Calculated properties

| formula | space group | case | theory | result |
|---|---|---|---|---|
| monoclinic Pb2Sn2TeSe3 | Cm | - | rev-vdW-DF2 | directional harmonic mean hole mass ⟨1/mh*⟩⁻¹ 0.170 m₀ |
| trigonal Sn5Ge7 | P3 | P replacing Ge (P_{Ge}) (next to 1 Ge and 3 Sn), 1 in 21 | r²SCAN | electronic density of states near the Fermi level (within about 0.4 eV) 0.184 states/eV per atom |